First-principles data

According to ωB97X-D3(BJ), the product complex of the gas-phase ligand exchange Rh(acac)(cod) + SiH2Cl2 → Rh(cod)Cl + SiH2ClOC(CH3)(CHC(CH3)(O)) (singlet; acac: acetylacetonate, cod: 1,5-cyclooctadiene) has a Si–O distance (bond formed in the reaction) of 1.72 Å and a Si–O Mayer BO (bond made in the reaction) of 1.54.